PBEsol run on CuBiO3, (001) film, about 13 Å thick (on the ordered crystal's own axes), with As for the outermost Bi finished: ⟨d_NN⟩ = 1.873 angstrom, thickness excluding van der Waals radii = 11.10 angstrom, d_NN between a substituted site and the rest of the film = 1.810 angstrom
MACE-MPA-0 (machine-learned potential) run on BaS8Ti4 (R-3m, rhombohedral), Vac_{Ti}^{×} defect (site 1 of 2), 26-atom cell, from the pure elements finished: formation enthalpy = 5.37 eV
HSE06+D3(BJ) run on Ga5In3Se4Te4 (Pm, monoclinic), Se_{Te}^{×} defect (site 4 of 4), 32-atom cell, from the pure elements (remark: doubtful: it includes the strain energy of another functional's geometry) finished: formation enthalpy = -0.38 eV
HISS run on Sr2CuO3 (Immm) finished: electronic DOS in a window of about ±0.4 eV centered on the Fermi energy = 0.095 states/eV per atom
HSE06 run on La2VIr4Si3 (P-4m2), Ge substituting for Si (5-fold site), 1 in 9 finished: electronic DOS in a window of about ±0.4 eV centered on the Fermi energy = 0.402 states/eV per atom, spin polarisation of the electronic states near the Fermi level = -6.60 %, largest atomic spin magnetic moment = 1.514 μ_B
rev-vdW-DF2 run on AgPdSn4(1 0 1) surface (P4/mmm, tetragonal), 15.1 Å film finished: electronic DOS in a window of about ±0.2 eV centered on the Fermi energy = 0.489 states/eV per atom
r²SCAN+rVV10 run on Au3BiCa2 (P6/mmm, hexagonal) (remark: doubtful) finished: electronic DOS in a window of about ±0.4 eV centered on the Fermi energy = 0.342 states/eV per atom
PBEsol run on GeTa (P2_13, cubic), Sn_{Ge} defect, 1 in 16 finished: ΔE_sub = 0.95 eV
HSE06 run on high-pressure δ-O5V2, N_{O} defect (site 1 of 3), 10% N finished: unit cell dimension a = 11.87 angstrom, unit-cell edge length b = 4.677 angstrom, cell parameter along the c axis = 5.388 angstrom, average bond length at the dopant site (2 nearest neighbors) = 1.848 angstrom, volume change per atom = 1.447 %
HSE06 run on HgSSe2Zn2 (P3m1, trigonal), S_{Se}^{×} defect (next to 1 Hg and 3 Zn), 24-atom cell finished: mean outward NN displacement Δr around the defect = -0.081 angstrom, max. displacement of host atoms = 0.130 angstrom
SOGGA run on Bi2Cu2O4Te2Y (I4/mmm, tetragonal) finished: electronic DOS in a window of about ±0.4 eV centered on the Fermi energy = 0.161 states/eV per atom
LDA run on β′-MoO3 (P2_1/c, monoclinic), Ru_{Mo} defect (site 2 of 2), 1 in 8 (remark: doubtful: it includes the strain energy of another functional's geometry) finished: ΔE_sub = 5.48 eV
PBEsol run on beta-B2Mo (R-3m, rhombohedral), Hf_{Mo} defect, 1 in 8 finished: electronic DOS in a window of about ±0.4 eV centered on the Fermi energy = 0.268 states/eV per atom
MS-PBEl run on Al2AsGaN2 (P1, triclinic) finished: electronic DOS in a window of about ±0.4 eV centered on the Fermi energy = 0.058 states/eV per atom
HSE06 run on CsCu2Cl2I (P21/m), (100) surface, 14.1 Å film finished: specific surface energy = 0.10 J/m2
PET-OMat-S (machine-learned potential) run on CsKMg2Sb2 (P4mm), neutral Sb vacancy (site 2 of 2), 24-atom cell, from the pure elements finished: formation enthalpy = 2.77 eV
MGGAC run on CaFe2PSi(1 0 0) surface (I4mm, tetragonal), 7.7 Å film finished: electronic DOS in a window of about ±0.2 eV centered on the Fermi energy = 0.473 states/eV per atom, spin polarisation of the electronic states near the Fermi level = -18.85 %, largest atomic spin magnetic moment = 2.624 μ_B
WC run on hexagonal BrHg2N, Te_{Br} defect (6-fold site), 1 in 8 finished: total magnetic moment per cell = 0.993 μ_B, largest atomic spin magnetic moment = 0.728 μ_B
PBEsol+DMFT run on CoMn(1 0 0) surface (Pmma, orthorhombic), 9.7 Å film finished: maximum long-time d-shell magnetic moment in the paramagnetic phase = 1.664 μ_B, maximum instantaneous local moment of a d shell = 2.630 μ_B, quasiparticle mass enhancement = 2.103
r²SCAN run on Y3ZnGa2 (P4/mmm), (110) surface, 7.4 Å film (remark: doubtful: the cell's symmetry or starting geometry may have kept it from a lower structure) finished: specific surface energy = 1.15 J/m2
r²SCAN run on In6Sn (R-3, rhombohedral) (remark: doubtful) finished: electronic DOS in a window of about ±0.4 eV centered on the Fermi energy = 0.496 states/eV per atom
PBEsol run on Mo2N4TiV (P3m1, trigonal) finished: elastic modulus C33 = 774.4 GPa, elastic modulus C44 = 237.1 GPa, ν_VRH = 0.225, aggregate compressional wave velocity V_P = 9.255 km s⁻¹, polycrystalline transverse sound velocity = 5.514 km s⁻¹, Debye temperature Θ_D from the average sound velocity = 861.1 K
PBEsol run on Ga4ScTi2(1 0 1) surface (I4/mmm, tetragonal), 8.3 Å film finished: theoretical bandgap = 0.00 eV
r²SCAN run on Ni4Rh3, (001)-oriented film, about 12 Å thick ({100} on the underlying cubic axes), with Ru for the outermost Rh finished: net spin moment = 0.78 μB per atom